First-principles data

Ga7N2P3As2 (space group #44) by GFN1-xTB (tight binding) => elastic Debye temperature θD 348.1 K
CoAu4 (space group #2) by EAM (force field) => elastic Debye temperature θD 192.1 K